DFT results

| compound | symmetry | system | method | remark | result |
|---|---|---|---|---|---|
| CsNa2F3 | Immm | (010) surface, 11.4 Å film | SOGGA | - | CBM depth below vacuum 1.02 eV |
| Mn2VSi | F-43m | - | GGA-PBEsol | doubtful | average DOS within approximately ±0.4 eV of the Fermi level 1.346 states/eV per atom; spin polarisation near the Fermi level 30.17 %; maximum local spin moment 1.619 Bohr magnetons; ΔE_mix vs. Fm3̄m Mn₃Si and Fm3̄m V₃Si 87.74 meV/atom |
| SrRuAgP | P4/nmm, tetragonal | neutral ruthenium vacancy, relative to the pure elements, supercell of 32 atoms | LAK | doubtful: it includes the strain energy of another functional's geometry | energy of formation 2.08 eV |
| TiCr₂ | Fd3̄m, cubic | substitutional calcium on the chromium site, 1 of 16 replaced | HSE | - | energy of substitution 5.28 eV |
| ordered GeSe₀.₅Te₀.₅ | R3m, rhombohedral | - | MACE-MPA-0 (machine-learned potential) | - | cell volume per atom 25.8 Å3/atom |
| BaCa₂ScTi₂O₉ | P3̄m1, trigonal | - | rMS-RPBEl | doubtful: the cell and its end members may not have kept one structure | ΔE_mix vs. P3̄m1 Ba₃ScTi₂O₉ and P3̄m1 Ca₃ScTi₂O₉ 10.07 meV/atom |
| Sr₂Zn₇Al | P4̄m2, tetragonal | - | r²SCAN | - | average DOS within approximately ±0.4 eV of the Fermi level 0.437 states/eV per atom |
| CoPSe | P21/c | (100) surface, 16.6 Å film | HISS | - | computed minimum direct energy gap 1.728 eV |
| HfAgZn | P6̄2m, hexagonal | - | GGA-PBEsol | - | average DOS within approximately ±0.2 eV of the Fermi level 0.465 states/eV per atom; G_Hill 48.95 GPa; modulus of elasticity (Hill average) 129.7 GPa; C11 206.9 GPa; C12 85.43 GPa; C13 98.54 GPa |
| MnFe2Ni | R-3m | (11-20) surface, 3.6 Å film | HSE | - | average DOS within approximately ±0.2 eV of the Fermi level 0.179 states/eV per atom; spin polarisation near the Fermi level 17.23 %; maximum local spin moment 4.064 Bohr magnetons |
| Ga₄NP₂As(112̄0) slab | P3m1, trigonal | 7.4 Å slab | r²SCAN | - | computed band gap 1.45 eV |
| barium nickelate(112̄0) slab | P6₃mc, hexagonal | 11.2 Å slab | r²SCAN | doubtful | surface energy 1.01 J/m² |
| TiSn₃S₆Se₂ | R3̄m, rhombohedral | substitutional chlorine on the selenium site, 1 of 4 replaced | vdW-DF2 | doubtful: it includes the strain energy of another functional's geometry | energy of substitution -1.48 eV |
| Zr3NbCu2 | P4/mmm | (101) surface, 9.3 Å film | r2SCAN+D3(BJ)-ATM | - | work function 3.66 eV |
| YSn₂ | Fddd, orthorhombic | - | HSE | - | cell volume per atom 28.4 Å3/atom |
| Au₃In₄Bi₃ | P3m1, trigonal | - | AM05 | - | average DOS within approximately ±0.4 eV of the Fermi level 0.421 states/eV per atom |
| potassium trifluoroargentate(II) | Pnma, orthorhombic | - | r²SCAN | - | average DOS within approximately ±0.4 eV of the Fermi level 0.286 states/eV per atom |
| ordered Zr₀.₅Ti₀.₅N(001) slab | I4₁/amd, tetragonal | 4.4 Å slab | DFT-LDA | - | work function 2.88 eV |
| Ta₂CrRu | Fm3̄m, cubic | substitutional manganese on the ruthenium site, 1 of 8 replaced | r2SCAN+rVV10 | - | average DOS within approximately ±0.4 eV of the Fermi level 0.364 states/eV per atom |
| Ca₂RhPt₃Si₄ | P4̄m2, tetragonal | neutral platinum vacancy (4-fold site), relative to the pure elements, supercell of 40 atoms | DFT-LDA | doubtful: it includes the strain energy of another functional's geometry | energy of formation 3.04 eV |
| Ca₂ScPt₄Si₃ | C222, orthorhombic | - | r2SCAN-L | - | average DOS within approximately ±0.4 eV of the Fermi level 0.539 states/eV per atom |
| La₃Pt₄ZnCd₃ | Cm, monoclinic | - | r²SCAN | - | average distance from Zn to its 10 nearest neighbors 3.001 Å; average distance from Cd to its 10 nearest neighbors 3.077 Å |
| germanium ditelluride(001) slab | C2/c, monoclinic | 14.4 Å slab | HSE12s | doubtful: this k-mesh is coarse for a metal | CBM depth below vacuum 4.80 eV |
| Zr₂Sn₃S₇Se₃ | Cm, monoclinic | - | MACE-MPA-0+D3(BJ) (machine-learned potential) | - | bulk modulus B0 38 GPa |
| Ta₃Pd | Cmmm, orthorhombic | - | mBEEF | - | average DOS within approximately ±0.2 eV of the Fermi level 0.927 states/eV per atom; average electron speed at the Fermi level 4.194 10⁵ m/s |
| Ti₃Hf₂C₂N₃ | R3̄m, rhombohedral | substitutional tungsten on the hafnium site, 1 of 8 replaced | SCAN+rVV10 | doubtful: it includes the strain energy of another functional's geometry | energy of substitution 3.06 eV |
| ordered ZnS₀.₆Se₀.₄ | R3m, rhombohedral | substitutional phosphorus on the sulfur site (site 2 of 3), 16.7% P doping | r²SCAN | - | lattice parameter a 3.871 Å; c 48.15 Å; average bond length at the dopant site (4 nearest neighbors) 2.369 Å; volume change per atom 0.169 % |
| Cu₂CrSe₄ | I4̄2m, tetragonal | - | r2SCAN+rVV10 | - | lattice parameter a 5.380 Å; c 10.55 Å; ρ 5.386 g/cm³; mean NN distance 2.290 Å; mean interlayer d-spacing 5.273 Å |
| MgNi₂ | Fd3̄m, cubic | - | r²SCAN | - | average DOS within approximately ±0.4 eV of the Fermi level 0.859 states/eV per atom |
| Y₅InTe₄ | - | (001)-oriented film, slab thickness of about 9 Å, indexed in the ordered cell, In atoms nearest the surface replaced with Tl | HSE | - | computed band gap 0.00 eV |
| K₂TeI₄ | I4/mmm, tetragonal | - | r²SCAN | - | cell volume per atom 45.1 Å3/atom |
| Sr₃MgN | R3̄m, rhombohedral | substitutional phosphorus on the nitrogen site, 1 of 7 replaced | r²SCAN | - | energy of substitution -1.02 eV |